Calculated properties

* Ag2CuSbS4 (I-42m): PET-OMat-S (machine-learned potential) lowest ω_opt(Γ) (< 0 if imaginary) 46.81 cm^-1, Tr(κL)/3 at 300 K 1.311 W m⁻¹ K⁻¹, κ_lat ⊥ c at 300 K 1.392 W m⁻¹ K⁻¹, c-axis lattice thermal conductivity at 300 K 1.149 W m⁻¹ K⁻¹, orientation-averaged phonon thermal conductivity at 300 K for isotopically pure material 1.314 W m⁻¹ K⁻¹